| Compound | Symmetry | System | Functional | Remark | Result |
|---|---|---|---|---|---|
| MgMnTe2 | P-4m2 | temperature: 300, mass of: Mn, mass: 127.6 | Boltzmann equation in r2SCAN, with Mn's mass set to 127.6 | without scattering by spins | r2SCAN lattice thermal conductivity κ_lat in the b direction at room temperature from the Boltzmann transport equation with one element's mass altered 7.12 W m⁻¹ K⁻¹; κ_ph ∥ c (300 K, phonon BTE, DFT-r2SCAN, modified mass for one element) 6.84 W m⁻¹ K⁻¹ |
| InSc2O | Cmcm | temperature: 300, grain: 20, mass of: In, mass: 37.7 | Boltzmann equation in r2SCAN, with In's mass set to 37.7 | without scattering by electrons; metallic, and in good metals electrons carry most of the heat; the lattice part leaves out scattering by electrons, so may be too high | r2SCAN lattice thermal conductivity κ_lat in the b direction at room temperature from the Boltzmann transport equation with one element's mass altered 6.53 W m⁻¹ K⁻¹; κ_ph ∥ c (300 K, phonon BTE, DFT-r2SCAN, modified mass for one element) 21.12 W m⁻¹ K⁻¹; mean LTC at room temperature and 20 nm grain size from BTE calculations with the r2SCAN meta-GGA after changing one element's atomic mass 7.08 W m⁻¹ K⁻¹ |
| InTiHfN | P-3m1 | temperature: 300, mass of: Hf, mass: 91.2 | Boltzmann equation in r2SCAN, with Hf's mass set to 91.2 | without scattering by electrons; metallic, and in good metals electrons carry most of the heat; the lattice part leaves out scattering by electrons, so may be too high | r2SCAN lattice thermal conductivity κ_lat in the b direction at room temperature from the Boltzmann transport equation with one element's mass altered 20.68 W m⁻¹ K⁻¹; κ_ph ∥ c (300 K, phonon BTE, DFT-r2SCAN, modified mass for one element) 6.08 W m⁻¹ K⁻¹ |
| AuY4Te3 | R-3m | temperature: 300, mass of: Au, mass: 127.6 | Boltzmann equation in r2SCAN+rVV10, with Au's mass set to 127.6 | without scattering by electrons; metallic, and in good metals electrons carry most of the heat; the lattice part leaves out scattering by electrons, so may be too high | r2SCAN lattice thermal conductivity κ_lat in the b direction at room temperature from the Boltzmann transport equation with one element's mass altered 5.49 W m⁻¹ K⁻¹; κ_ph ∥ c (300 K, phonon BTE, DFT-r2SCAN, modified mass for one element) 6.31 W m⁻¹ K⁻¹ |
| Y2SnSe | I41/amd | temperature: 300, mass of: Se, mass: 32.0 | Boltzmann equation in r2SCAN+rVV10, with Se's mass set to 32 | without scattering by electrons; metallic, and in good metals electrons carry most of the heat; the lattice part leaves out scattering by electrons, so may be too high | r2SCAN lattice thermal conductivity κ_lat in the b direction at room temperature from the Boltzmann transport equation with one element's mass altered 14.98 W m⁻¹ K⁻¹; κ_ph ∥ c (300 K, phonon BTE, DFT-r2SCAN, modified mass for one element) 9.41 W m⁻¹ K⁻¹ |
| GaNd3Te2 | C2/m | temperature: 300, mass of: Nd, mass: 45.0 | Boltzmann equation in r2SCAN, with Nd's mass set to 45 | without scattering by electrons; metallic, and in good metals electrons carry most of the heat; the lattice part leaves out scattering by electrons, so may be too high | r2SCAN lattice thermal conductivity κ_lat in the b direction at room temperature from the Boltzmann transport equation with one element's mass altered 9.24 W m⁻¹ K⁻¹; κ_ph ∥ c (300 K, phonon BTE, DFT-r2SCAN, modified mass for one element) 10.17 W m⁻¹ K⁻¹ |
| WMo2O6 | P21/c | temperature: 300, mass of: W, mass: 96.0 | Boltzmann equation in r2SCAN, with W's mass set to 96 | without scattering by electrons; metallic, and in good metals electrons carry most of the heat; the lattice part leaves out scattering by electrons, so may be too high | r2SCAN lattice thermal conductivity κ_lat in the b direction at room temperature from the Boltzmann transport equation with one element's mass altered 33.59 W m⁻¹ K⁻¹; κ_ph ∥ c (300 K, phonon BTE, DFT-r2SCAN, modified mass for one element) 35.77 W m⁻¹ K⁻¹ |
| YbF2 | Fm-3m | temperature: 300, mass of: Yb, mass: 152.0 | Boltzmann equation in r2SCAN, with Yb's mass set to 152 | without scattering by electrons | r2SCAN lattice thermal conductivity κ_lat in the b direction at room temperature from the Boltzmann transport equation with one element's mass altered 4.56 W m⁻¹ K⁻¹; κ_ph ∥ c (300 K, phonon BTE, DFT-r2SCAN, modified mass for one element) 4.56 W m⁻¹ K⁻¹ |